Calculations on the product complex of the gas-phase protolysis Mo(CH2CHCH2)Cp(CO)2 + HCl → MoCpCl(CO)2 + CH3CHCH2 (2S+1 = 1) with ωB97X-D3(BJ) yield a distance between the Mo and C atoms whose bond is broken in the reaction of 2.27 Å, a molybdenum-carbon bond order from Mayer analysis for the bond that the reaction breaks of 1.34, a distance between the H and Cl atoms whose bond is broken in the reaction of 4.82 Å, a hydrogen-chlorine bond order from Mayer analysis for the bond that the reaction breaks of 0.00, a Mo–Cl separation for the bond created by the reaction of 2.48 Å and a Mo–Cl Mayer BO (bond made in the reaction) of 0.90.

With HSE06 on r²SCAN+rVV10 geometries, we obtain for antipolar orthorhombic (Pbca) Hf0.5Zr0.5O2 with Al on 12.5% of the cation sites, Ge on 6.25% of the cation sites and compensating vacancies on 3.12% of the O sites (stress-free, one quasi-random Hf13Zr13Al4Ge2O62 cell) (remark: not checked against measurements; the polar phase is strongly distorted) an E_HOMO − E_HOMO(polar Pca2_1 phase), anion-aligned of -0.01 eV and a CBM position referenced to the CBM of the polar Pca21 phase, using anion alignment of -0.20 eV.

Calculations on W on In's site next to Zn on Ga's site in InGaZnO4 in P2/m (Ga and Zn ordered in rows, charge +2, on the In site with 6 O at 2.15 to 2.21 Å, atom: O with 1 W at 1.84 Å, 1 Zn at 2.16 Å and 1 In at 2.30 Å, 1.8 Å from the defect) with DFT (r2SCAN) yield a ground-state partial charge on oxygen from Bader analysis of -1.14 e and a defect-induced change in the Bader charge on oxygen of 0.16 e.

Calculations on the gas-phase dissociative electron attachment e⁻ + MnMe(CO)4 → Mn(CO)4 + CH3⁻ with B2GP-PLYP-D3(BJ)//ωB97X-D3(BJ) (remark: not checked against measurements; a ground state's spin is unsure; spin-contaminated) yield a thermochemical threshold E_th(0 K) of 2.59 eV.

Calculations on an F atom (bonded to Al of the surface) of intact adsorbed SF4 on amorphous Al2O3 bearing 7.2 OH groups per square nanometer (surface concentration Γ = 0.90 nm⁻²) with PBEsol ΔSCF on r²SCAN+rVV10 geometries (remark: not checked against measurements; one small patch, and a learned potential made the glass; the surface is metastable, as it has a lower form; partly dissociated, with a bond stretched by over 18%; at best metastable, as a reacted form is lower) yield a F 1s binding energy shift vs. S-bonded F in gaseous SF4 (F–S bond length 1.66 Å) of -2.22 eV.

With DFT (r2SCAN), we obtain for the point defect H_i in beta-carborundum (3C polytype, charge -1, Td symmetry, local vibrational mode: the only one, 3-fold degenerate) a harmonic frequency shift on replacing the defect's hydrogen with deuterium of -377.8 1/cm and a harmonic H/D frequency ratio with the defect's H replaced by D of 1.354.

Calculations on the point defect Ga_Al in aluminium (Al) in Fm-3m, No. 225 with DFT (r2SCAN) yield a ΔV_rel, 216-site supercell of 0.9 Å3 and a nearest defect atom–Al distance of 2.83 Å.

Calculations on an adatom of O on free-standing monolayer GaTe with hybrid DFT (HSE06) (remark: the same atoms are lower as another defect; not checked against measurements) yield an E^f[D^0] with O2(g) as the reservoir of -0.54 eV.

Calculations on N on O's site in amorphous In-Ga-Zn oxide (In:Ga:Zn = 3:1:1) (at an O site originally bonded to Zn at 1.91 Å, Zn at 1.94 Å, In at 2.10 Å) with HSE06 (relaxed in HSE06) (remark: a learned potential made the glass; not checked against measurements, and a related check on crystals missed; one site in one model; may include the glass's own relaxation) yield an acceptor level (0/-1) below E_c of 0.09 eV and an acceptor level (0/-1) above E_v of 2.24 eV.

Calculations on the point defect Cu_Si in low quartz (silicon(IV) oxide) (charge -2, spin 1/2, about C2 symmetry, nucleus: Si with 4 O at 1.59 to 1.62 Å, 5.94 Å from the atom with the most spin, mean of 2 alike) with hybrid DFT (HSE06) (remark: the isotropic part lacks core polarization) yield an A_iso(²⁹Si) of -0.57 MHz and an axial component b of the ²⁹Si hyperfine tensor (A∥ = a + 2b) of -0.11 MHz.

Calculations on the reaction 1/2 [RuCl2(CO)3]2(g) + H2(g) → Ru(s) + 3 CO(g) + 2 HCl(g) with ωB97M-V with measured sublimation enthalpies (remark: this method missed its lab check) yield an enthalpy of reaction at 298 K of 1.74 eV.

With transition-state theory on r²SCAN+rVV10, we obtain for the reaction Mo(MeCp)(CO)2(NO) → Mo(MeCp)(CO)(NO)* + CO (Mo(MeCp)(CO)2(NO) = dicarbonyl(methylcyclopentadienyl)(nitrosyl)molybdenum) at a full inhibitor layer of acetic acid (bound by AcOH + NH2* → C2H3O2* + NH3; 4.3 per nm²) on amorphous Si3N4 with 4.3 NH2 and 4.3 NH per nm² (1.16 nm² cell, gas at 10 Pa) (remark: not checked against measurements; an unconfirmed saddle; its edge-sharing tetrahedra may be unusually reactive; one patch of a glass that a learned potential made; the slab has a lower form; with estimated vibrations) a log10 of the net rate per site in s⁻¹ at 150 °C, for this reaction in the absence of competing ones of -23.0, a log10 of the net rate per site in s⁻¹ at 250 °C, for this reaction in the absence of competing ones of -18.9 and a log10 of the net rate per site in s⁻¹ at 350 °C, for this reaction in the absence of competing ones of -16.1.

Calculations on the gas-phase reaction Al(NMe2)3 + NH3 → Al(NH2)(NMe2)2 + HNMe2 with ωB97M(2)//PBE0-D3(BJ) (remark: not checked against measurements; the saddle lies below the separated products; the reactants first form a complex; the barrier from the reactants' complex may be much higher) yield a single-step enthalpy barrier at 298 K from separated reactants of -21.5 kJ mol⁻¹.

With DFT (r2SCAN), we obtain for an O atom (neighbours Ga at 1.82 Å (which has 4 O), Ga at 1.84 Å (4 O), Zn at 2.12 Å (4 O); 2.24 Å from the defect) at an O vacancy (charge +2; the missing O was bonded to 1 Ga and 3 Zn; nearest metals Zn at 1.9 Å, Zn at 2.4 Å, Ga at 2.8 Å, Zn at 3.0 Å and Zn at 3.1 Å) in amorphous mixed oxide of indium, gallium and zinc in the atomic proportions 1:3:6 (remark: not checked against measurements; a learned potential made the glass; without the cell's charged background, about 0.2 eV higher per unit of positive charge; with the core hole its sign may differ) a ΔE_B(O 1s, initial state) with respect to the pristine-film O average of 0.42 eV and an initial-state contribution to the O 1s binding energy shift, referenced to the same atom with no defect present of 0.60 eV.

Calculations on BaNiSn3 in I4mm (r2SCAN structure) with LAK yield a ρλ along the a axis at constant λ of 17.8 ×10⁻¹⁶ Ω m², a product of bulk resistivity and electron mean free path for current along c, with constant mean free path of 26.3 ×10⁻¹⁶ Ω m² and a resistivity × mean free path (constant MFP, based on direction-averaged conductivity) of 19.9 ×10⁻¹⁶ Ω m².

With PW6B95-D3(BJ)//ωB97X-D3(BJ), we obtain for an intermediate of the gas-phase ligand exchange ScCp3 + Al(CH3)3 → Sc(CH3)Cp2 + Al(CH3)2Cp (singlet state, after bond formation but before bond cleavage) (remark: not checked against measurements) an enthalpy relative to the separated reactants at 298 K of -41.6 kJ mol⁻¹.